First-principles data

Calculations on an O atom (bonded to 2 Ga and 1 Zn at 1.78 to 2.01 Å) in amorphous InGaZnO4 with a low mass density of 5.53 g cm⁻³ (defect-free, quenched sample 5) with r²SCAN (remark: such values missed their lab check; a learned potential made the glass) yield a ¹⁷O C_Q of 5.58 MHz and an asymmetry parameter η of the electric field gradient tensor of 0.30.